(14-50)-oriented MoW6 surface (R-3) / r2SCAN / electron work function 4.8 eV
Al6Fe6Hf (Immm) / r2SCAN+DMFT at 600 K with a fixed double counting, paramagnetic, with an assumed rate for phonons / dc resistivity ρ at T = 600 K (DMFT) 134 μΩ-cm / paramagnetic DMFT Seebeck coefficient at 600 K 0.0 uV/K
Al4Pt2Co (R-3m), wavelength: 633, thickness: 10 / PBEsol / spectrally averaged (400–700 nm) volume-normalised absorption of a small nanosphere in water 19.0 μm² per μm³ / spectrally averaged (700–1350 nm) volume-normalised absorption of a small nanosphere in water 4.9 μm² per μm³ / mean imaginary relative permittivity ε″ due to interband transitions in the 800–2500 nm range 31.6
HgMgSeS (P3m1), temperature: 300 / HSE06 / HSE06 lattice thermal conductivity κ_lat in the c direction at room temperature from the phonon Boltzmann equation 2.15 W/m·K
Ga2BiS4 (P4/nnc), temperature: 600, bands: hse06, carriers: electrons, doping: 19 / perturbation theory (r2SCAN) / ε_∞ used in AMSET 6.6
kawazulite (Bi2Te2Se), temperature: 300 / HSE06+D3 / HSE06 lattice thermal conductivity κ_lat in the c direction at room temperature from the phonon Boltzmann equation 1.43 W/m·K; vs measured: thermal conductivity = 0.013 W/(cm K) (300 K, lattice part, n-type)
Li2ZrP2 (P-3m1) / r2SCAN / calculated band-gap energy 0.0 eV
InSbTe3 (R3m), bands: hse06, direction: fastest, kelvin: 300, field: 100, length: 50, deformation: 0.5 / ensemble Monte Carlo (on r2SCAN's valleys corrected by HSE06, with an input set by hand) (remark: with an input chosen by hand) / maximum electron drift velocity 0.591 10⁷ cm/s / applied field needed to bring electrons to 90% of their highest drift velocity 15 kV/cm / longitudinal electron mobility (∥ E, Monte Carlo) 480 cm2/V·s
SnBa3O5 (I4/mcm) / HSE06 / calculated band-gap energy 2.9 eV
orthorhombic dysprosium orthochromite, temperature: 300, grain: 50 / Boltzmann equation in r2SCAN+U (remark: without scattering by spins) / κ_l,avg (300 K, phonon BTE, r2SCAN+U) 9.77 W/m·K / lowest directional κ_L at room temperature (r2SCAN+U, phonon BTE) 9.43 W/m·K / ratio of maximum to minimum directional lattice thermal conductivity at room temperature from the Boltzmann transport equation with r2SCAN+U 1.09 / r2SCAN+U direction-averaged lattice thermal conductivity κ_L for 50 nm grains at room temperature 4.2 W/m·K
Ta3TmC4 (Cmmm) / r2SCAN / second-largest principal plasma energy ħω_p as a fraction of the largest 0.98 / solar absorptance of a flat surface 45 % / visible light transmission (VLT) at 200 nm film thickness 0.00 % / −ε_1/ε_2 at 555 nm 0.00 / spectral reflectance at 555 nm 30 % / reflectivity difference ΔR between polarisations at λ = 555 nm 4 points
AlSiCN (Pmn21), temperature: 300, grain: 20 / Boltzmann equation in PET-MAD, on a structure that the potential relaxed and DFT didn't / κ_l,avg (grain size 20 nm, 300 K, MLIP-BTE) 26.80 W/m·K
BaTe3O7 (P2_1/c) / r2SCAN, without spin-orbit coupling, over all directions / electron effective mass 2.65 m0
TiTlRbO3 (Cmcm) / r2SCAN+rVV10 / formation enthalpy -2.4 eV per atom
WMg2O5 (Cmcm) / HSE06 / calculated band-gap energy 3.9 eV
GeO2 (P-31m) / r2SCAN+U / volumetric mass density 6.34 g/cm³ / energy above the lowest-energy combination of other phases 125 meV per atom; vs measured: GeO2 (tetragonal, P42/mnm): density = 6.3 g/cm³
Tc4PrSi2 (Cmmm) / r2SCAN / redness minus yellowness (a* − b*) 5.6
Pd5Mg2Sb (Pbam) / r2SCAN / shear modulus G 36 GPa / Young's modulus E 100 GPa
(1 0 -1)-oriented AcSiSe3 surface (P2_1/c) / r2SCAN+D4 / surface energy per unit area 0.6 J/m^2
ZnBa3O4 (R-3c) / r2SCANh / formation enthalpy -2.5 eV per atom
Sn3Sr14As12 (R3) / HSE06 / calculated lowest direct bandgap 1.51 eV
VTaO4 (I4_1md) / r2SCAN (remark: without scattering by spins) / κ_L along a at room temperature (BTE, r2SCAN) 11.13 W/m·K / BTE-calculated b-direction phonon thermal conductivity κ_ph at room temperature in r2SCAN 11.13 W/m·K / κ_L,c(300 K) from DFT (r2SCAN) + phonon BTE 10.60 W/m·K / r2SCAN-BTE orientationally averaged lattice thermal conductivity at room temperature in the isotopically pure limit 10.95 W/m·K / lattice thermal conductivity along the most conductive direction at room temperature (BTE, r2SCAN) 11.13 W/m·K
ZrHf2C3 (P-3m1) / anisotropic Eliashberg theory in r2SCAN / anisotropic Eliashberg T_c (r2SCAN) 0.0 K
beta-cadmium indium selenide (I-4) / r2SCAN+rVV10 / lattice thermal conductivity along the most conductive direction at room temperature (BTE, r2SCAN) 4.23 W/m·K